Within PBEsol, Al2PSb (R3m) (at 1 GPa) is found to have a computed smallest direct gap of 0.526 eV.
Ga3AlP2Sb2 (P3m1, #156) was studied in r2SCAN, where its density equals 4.602 g/cm³, its mean distance to the nearest neighbour equals 2.462 Å, its lattice constant a equals 4.089 Å, its lattice constant c equals 13.50 Å and its mean distance from the P site to its 4 nearest neighbours equals 2.444 Å.
ZnCd2Se3 (P3m1, #156) was studied in PBEsol, where its lowest optical phonon at the zone centre (negative if imaginary) equals 22.96 cm⁻¹.
W2IrCo (P4/mmm, #123) was studied in PBEsol, where its density of states within about 0.2 eV of the Fermi level equals 0.599 states/eV per atom, its mean Fermi velocity equals 5.073 10⁵ m/s, its shear modulus (Hill average) equals 172.0 GPa, its Young's modulus (Hill average) equals 440.0 GPa, its elastic constant C11 equals 663.7 GPa and its elastic constant C12 equals 104.2 GPa.
Within WC, Mg2PtZn (Fm-3m, #225) is found to have a density of states within about 0.2 eV of the Fermi level of 0.301 states/eV per atom and a mean Fermi velocity of 10.83 10⁵ m/s.
ErCoAg (Imma) (on the lattice of ErCoZn) was studied in PBEsol+DMFT (remark: 4f levels left out), where its computed band gap equals 0.00 eV.
Within LDA (VWN), antiperovskite Ti3AlC is found to have a computed band gap of 0.00 eV.
LaTaGe (P4/nmm, #129) (in the LaZrGe lattice) was studied in PBEsol, where its resistivity at 300 K equals 63.5 μΩ cm.
Sn4PbGeSi2 (I-4) was studied in GFN1-xTB (tight binding), where its volume equals 30.1 Å³ per atom.
Within HSE03, ZnSe (zinc monoselenide) (Fm-3m, #225) (+3% isotropic strain within the (001) plane) is found to have a density of states within about 0.2 eV of the Fermi level of 0.210 states/eV per atom, a mean Fermi velocity of 3.868 10⁵ m/s, an energy relative to the unstrained cell of 12.47 meV/atom and a mean in-plane stress, positive in tension of 3.240 GPa.
MgPd5Al4 (P4/mmm, #123) was studied in PBEsol, where its volume equals 14.4 Å³ per atom.
Within HSE03, CoNi5 (P4/mmm, #123) (+0.8% [110] uniaxial strain) (remark: doubtful: the cell isn't fully relaxed) is found to have a density of states within about 0.2 eV of the Fermi level of 0.412 states/eV per atom, a spin polarisation near the Fermi level of -48.02 %, a largest spin moment on one atom of 2.227 μB, an energy relative to the unstrained cell of 2.298 meV/atom and a uniaxial stress, positive in tension of -0.651 GPa.